{"compound": "Li6GeI8", "space_group": "Fm-3m", "method": "r²SCAN+rVV10", "energy above hull (E_hull) [meV atom⁻¹]": 1, "cohesion energy [eV atom⁻¹]": 2.85, "ρ [g/cm³]": 4.40, "formation energy E_f calculated with spin–orbit coupling (SOC) [eV atom⁻¹]": -1.138}
{"compound": "Rb2Sm2ZrSe6", "space_group": "C2/m", "method": "r²SCAN+rVV10", "effective hole mass parallel to b [m_e]": 0.45, "a-axis hole mass mh,a [m_e]": 0.51, "mh* (⊥ ab plane) [m_e]": 12}